Calculated properties

At the PBEsol level, LuIn3GaN5 (R3m, #160) shows a lowest Γ-point phonon frequency excluding acoustic modes (imaginary reported as negative) of 44.78 cm^-1, an orientation-averaged phonon thermal conductivity at 300 K of 38.01 W/m·K, a lattice contribution to the thermal conductivity normal to the c axis at 300 K of 45.34 W/m·K and an average lattice thermal conductivity of the isotopically pure crystal at 300 K of 38.51 W/m·K.
According to r2SCAN, Al2SiS (I-42d) (-1% uniaxial strain along [100]) has a lowest Γ-point phonon frequency excluding acoustic modes (imaginary reported as negative) of 127.8 cm^-1, an orientation-averaged phonon thermal conductivity at 300 K of 24.54 W/m·K, a lattice contribution to the thermal conductivity normal to the c axis at 300 K of 24.67 W/m·K, a κL,c(300 K) of 24.28 W/m·K and an average lattice thermal conductivity of the isotopically pure crystal at 300 K of 24.72 W/m·K.
According to PBEsol, B7N4P3 (I-4m2) (at 4.5 GPa) has a lowest Γ-point phonon frequency excluding acoustic modes (imaginary reported as negative) of 187.8 cm^-1, an orientation-averaged phonon thermal conductivity at 300 K of 132.3 W/m·K, a lattice contribution to the thermal conductivity normal to the c axis at 300 K of 161.0 W/m·K and an average lattice thermal conductivity of the isotopically pure crystal at 300 K of 144.0 W/m·K.
At the PBEsol level, Ga2AlB2As5 (Cm, #8) shows a lowest Γ-point phonon frequency excluding acoustic modes (imaginary reported as negative) of 60.69 cm^-1.
At the PET-MAD-S 1.6 (machine-learned potential) level, Ta2Zr2GeSi (P4mm, #99) shows a lowest Γ-point phonon frequency excluding acoustic modes (imaginary reported as negative) of 69.70 cm^-1.
According to PET-OMat-S (machine-learned potential), La2PtPdP2 (P-6m2, #187) (under biaxial strain of -2% in the (0001) plane) has a lowest Γ-point phonon frequency excluding acoustic modes (imaginary reported as negative) of 31.38 cm^-1.
At the PBEsol level, CsSn2F5 (I4/mmm, #139) (in the CsPb2F5 lattice) shows a lowest Γ-point phonon frequency excluding acoustic modes (imaginary reported as negative) of -189.2 cm^-1, a mean high-frequency relative permittivity of 3.627, a zero-frequency electronic refractive index (directional average) of 1.905 and an extraordinary minus ordinary refractive index of -0.168.
At the PET-MAD-S 1.6 (machine-learned potential) level, TaNbCSn (P-3m1, #164) shows a lowest Γ-point phonon frequency excluding acoustic modes (imaginary reported as negative) of 52.82 cm^-1.
At the GFN1-xTB (tight binding) level, ordered In0.5Al0.5P (P-4m2, #115) (1.5 GPa) shows a lowest Γ-point phonon frequency excluding acoustic modes (imaginary reported as negative) of 50.33 cm^-1.
At the r2SCAN level, TaGa2Al3 (P-4m2, #115) (remark: doubtful) shows a lowest Γ-point phonon frequency excluding acoustic modes (imaginary reported as negative) of 100.6 cm^-1.
At the PBEsol level, ordered Zr0.5Ti1.5N (Amm2, #38) shows a lowest Γ-point phonon frequency excluding acoustic modes (imaginary reported as negative) of 70.56 cm^-1.
According to HSE06, Ta2Li (P21/m, #11) (10 GPa) has a lowest Γ-point phonon frequency excluding acoustic modes (imaginary reported as negative) of 59.21 cm^-1.
According to LDA, Ba2Sc2O5 (P4/mmm, #123) (3 GPa) has a lowest Γ-point phonon frequency excluding acoustic modes (imaginary reported as negative) of 87.62 cm^-1.
According to r2SCAN, beta-Sn (I41/amd) has a lowest Γ-point phonon frequency excluding acoustic modes (imaginary reported as negative) of 48.01 cm^-1, a ρph(300 K) in the ab plane of 9.380 micro-ohm cm, a phonon-induced electrical resistivity in the c direction at 300 K of 15.99 micro-ohm cm, a λep of 0.787 and a conduction-electron mean free path at 300 K of 8.646 nm. Experimentally, it has a resistivity of 9.9 μΩ cm (tetragonal, single crystal, in the basal plane, 293 K), a resistivity of 13.3 μΩ cm (tetragonal, along c, 298 K) and an electron–phonon coupling constant of 0.6 (by McMillan's formula).
At the PET-OMat-S (machine-learned potential) level, CdSnS2 (C2/m) (on the lattice of PbSnS2) shows a lowest Γ-point phonon frequency excluding acoustic modes (imaginary reported as negative) of -97.96 cm^-1.
At the GFN1-xTB (tight binding) level, AgCu2I4 (I-4, #82) shows a lowest Γ-point phonon frequency excluding acoustic modes (imaginary reported as negative) of 44.64 cm^-1.
According to HSE06, TlCdRhBr6 (P312) has a lowest Γ-point phonon frequency excluding acoustic modes (imaginary reported as negative) of 20.58 cm^-1.
At the r2SCAN+D3(BJ) level, ordered Hf0.25Zr0.75I2 (R3m, #160) shows a lowest Γ-point phonon frequency excluding acoustic modes (imaginary reported as negative) of 69.40 cm^-1.
At the optB88-vdW level, CdAlSbSe (R3m, #160) (under biaxial strain of -2% in the (0001) plane) shows a lowest Γ-point phonon frequency excluding acoustic modes (imaginary reported as negative) of 42.04 cm^-1.
At the PBEsol level, GaSb (+2.4% [001]/[110] shear strain) shows a lowest Γ-point phonon frequency excluding acoustic modes (imaginary reported as negative) of 217.6 cm^-1.
At the GFN1-xTB (tight binding) level, Ge5Si (P21, #4) shows a lowest Γ-point phonon frequency excluding acoustic modes (imaginary reported as negative) of 53.91 cm^-1.
At the HSE06 level, MgYAlPb2 (P3m1, #156) shows a lowest Γ-point phonon frequency excluding acoustic modes (imaginary reported as negative) of 57.57 cm^-1.
At the r2SCAN level, PbCd3Se3Te (Pmm2, #25) (under biaxial strain of -1.5% in the (010) plane) shows a lowest Γ-point phonon frequency excluding acoustic modes (imaginary reported as negative) of 20.44 cm^-1, a mean high-frequency relative permittivity of 6.822 and a zero-frequency electronic refractive index (directional average) of 2.612.
According to r2SCAN, CdGeBi2 (I-42d) has a lowest Γ-point phonon frequency excluding acoustic modes (imaginary reported as negative) of 14.69 cm^-1.
At the GFN1-xTB (tight binding) level, TiS2 (P21/c, #14) shows a lowest Γ-point phonon frequency excluding acoustic modes (imaginary reported as negative) of 66.08 cm^-1.
At the r2SCAN level, YAgSe2 (P3m1, #156) shows a lowest Γ-point phonon frequency excluding acoustic modes (imaginary reported as negative) of 54.57 cm^-1, an orientation-averaged phonon thermal conductivity at 300 K of 0.820 W/m·K, a lattice contribution to the thermal conductivity normal to the c axis at 300 K of 0.971 W/m·K, a κL,c(300 K) of 0.520 W/m·K and an average lattice thermal conductivity of the isotopically pure crystal at 300 K of 0.822 W/m·K.
According to PET-OMat-S (machine-learned potential), Ga2AlSb2As (Imm2) has a lowest Γ-point phonon frequency excluding acoustic modes (imaginary reported as negative) of 56.84 cm^-1, an orientation-averaged phonon thermal conductivity at 300 K of 20.51 W/m·K and an average lattice thermal conductivity of the isotopically pure crystal at 300 K of 20.81 W/m·K.
According to r2SCAN, SrH2PbO2BrCl (Cm) has a lowest Γ-point phonon frequency excluding acoustic modes (imaginary reported as negative) of 51.50 cm^-1, a mean high-frequency relative permittivity of 3.530 and a zero-frequency electronic refractive index (directional average) of 1.879.
At the PET-OMAD-S (machine-learned potential) level, CaMgSi (P4/nmm, #129) shows a lowest Γ-point phonon frequency excluding acoustic modes (imaginary reported as negative) of 141.0 cm^-1.
At the LDA level, V3Te (Pm-3n) shows a lowest Γ-point phonon frequency excluding acoustic modes (imaginary reported as negative) of 125.2 cm^-1.
At the SevenNet-0 (machine-learned potential) level, Ag2ZnPbSe4 (I-4) (on the lattice of Ag2ZnPbS4) shows a lowest Γ-point phonon frequency excluding acoustic modes (imaginary reported as negative) of -46.98 cm^-1.
According to PBEsol, LaSe2 (Immm) (+0.75% biaxial strain in the (010) plane) has a lowest Γ-point phonon frequency excluding acoustic modes (imaginary reported as negative) of 10.84 cm^-1.